Calculated properties

| Compound | Space group | System | Functional | Calculated band gap [eV] |
|---|---|---|---|---|
| VCl₂ | C2/m, No. 12 | ε_biax = +2.25% in the (001) plane, all other strains zero | PBE+D3(BJ) | 1.31 |